First-principles data

bare cubic TaN(100), distorted, surface Ta atom (bonded to 5 N, and to O of the adsorbate; 0.4 Å below the adsorbate-free surface's top heavy atom) beside intact adsorbed OH, coverage 0.65 per nm² by PBEsol ΔSCF on r2SCAN+rVV10 geometries (remark: its lab check passed, but had no case like this; the thin slab distorts; the surface is metastable, as it has a lower form; the slab is probably too thin, so it may be 0.4 eV off) => binding energy offset of the tantalum 4f7/2 photoemission peak from the substrate's own peak 0.16 eV
pristine AlN(10-10), Ta atom (bonded to 5 Cl, and to 2 N of the surface) of intact adsorbed TaCl5, adsorbed at an areal density of 1.08/nm² by r2SCAN ΔSCF on r2SCAN+rVV10 geometries (remark: not checked against measurements; partly dissociated, with a bond stretched by over 18%; at best metastable, as a reacted form is lower; less sure, as electrons probably drifted into a level that the hole pulls down; less sure for a transition metal in a compound) => Ta 4f7/2 XPS peak shift in binding energy, referenced to Ta with 5 bonded Cl neighbours in TaCl5 vapour -2.46 eV, final-state relaxation contribution to the Ta 4f7/2 chemical shift from tantalum bonded to 5 chlorine atoms in the free TaCl5 molecule -1.77 eV
β-Si3N4(0001) with 6.0 F and 6.0 NH per nm², Ta atom (bonded to 5 Cl, and to F of the surface) of intact adsorbed TaCl5, adsorbed at an areal density of 0.67/nm² by PBEsol ΔSCF on r2SCAN+rVV10 geometries (remark: not checked against measurements; less sure, as electrons probably drifted into a level that the hole pulls down; less sure for a transition metal in a compound) => Ta 4f7/2 XPS peak shift in binding energy, referenced to Ta with 5 bonded Cl neighbours in TaCl5 vapour -1.10 eV
hydroxylated anatase TiO2(001), with 4.7 terminal OH per nm², Ta atom (in C8H24N4Ta; bonded to 4 N, and to O of the surface) of the adsorbed product of the step O-H* + Ta(NMe2)5 → O-Ta(NMe2)4* + HNMe2, coverage 0.78 per nm² by r2SCAN ΔSCF on r2SCAN+rVV10 geometries (remark: not checked against measurements; the real surface's full reconstruction is left out; the product may have lower forms; less sure for a transition metal in a compound) => Ta 4f7/2 core-level shift vs. Ta bonded to 5 N in gas-phase pentakis(dimethylamido)tantalum 1.08 eV, initial-state part of the Ta 4f7/2 shift (relative to Ta bonded to 5 N in gaseous Ta(NMe2)5) 1.88 eV, final-state (screening) part of the Ta 4f7/2 shift (relative to Ta bonded to 5 N in gaseous Ta(NMe2)5) -0.80 eV